We ran GGA-PBE on α-HFeO₂ ((010) plane strained biaxially by +1%) and found that its maximum first-shell bond length around hydrogen is 0.988 angstrom and its (010) out-of-plane strain is -0.509 %.
When KNaH₂S₂ (Pm, monoclinic) is calculated with GGA-PBE, the maximum first-shell bond length around hydrogen is 1.356 angstrom.
When H₂MnFeO₄ (Pmc2₁, orthorhombic) (uniaxial [010] strain of -1%) is calculated with r2SCAN meta-GGA, the maximum first-shell bond length around hydrogen is 0.995 angstrom and the average strain perpendicular to the loading direction is 0.238 %.
When H2CdGeO4 (Pm) (-2% biaxial strain in the (001) plane) is calculated with GGA-PBEsol, the maximum first-shell bond length around hydrogen is 1.101 angstrom and the (001) out-of-plane strain is 1.590 %.
When gamma-TiFeH₂ (Cmmm, orthorhombic) ((001) plane strained biaxially by -2.4%) is calculated with GGA-PBE, the maximum first-shell bond length around hydrogen is 1.941 angstrom.
We ran GGA-PBE on BaTiTe₂H₂ (Pmm2, orthorhombic) ((100) plane strained biaxially by +0.75%) and found that its maximum first-shell bond length around hydrogen is 2.061 angstrom and its (100) out-of-plane strain is -0.378 %.
We ran PBE+D3(BJ) on NaBH₈O₇ (P-1, triclinic) ((001) plane strained biaxially by +2%) and found that its maximum first-shell bond length around hydrogen is 1.000 angstrom and its (001) out-of-plane strain is -1.718 %.
We ran GGA-PBEsol on ScAlTe₂H₂ (Pmm2, orthorhombic) (at 8 GPa) and found that its maximum first-shell bond length around hydrogen is 1.932 angstrom and its dilatation ΔV/V is -11.98 %.
When V₂H (C2/m, monoclinic) ((001) plane strained biaxially by -3%) is calculated with GGA-PBE, the maximum first-shell bond length around hydrogen is 1.799 angstrom and the (001) out-of-plane strain is 3.209 %.
We ran GGA-PBEsol on AlH3 (Pnnm) (+1% uniaxial strain along [100]) and found that its maximum first-shell bond length around hydrogen is 1.761 angstrom and its average strain perpendicular to the loading direction is -0.243 %.
We ran GGA-PBEsol on TiMoH (Amm2, orthorhombic) ((001) plane strained biaxially by -1.6%) and found that its maximum first-shell bond length around hydrogen is 1.821 angstrom and its (001) out-of-plane strain is 1.321 %.
We ran GGA-PBE on KLiH2O2 (Pm) (-3% biaxial strain in the (100) plane) and found that its maximum first-shell bond length around hydrogen is 0.973 angstrom and its (100) out-of-plane strain is 2.407 %.